First-principles data

1. aqueous [Co(NH3)6]³⁺, octahedral, singlet: B3LYP-D4/C-PCM with 12 explicit outer waters avg. d(Co–NH3) 1.977 Å, count of donated hydrogen bonds to outer-sphere water 10, number of hydrogen bonds donated to the solute by outer-shell water molecules 0.00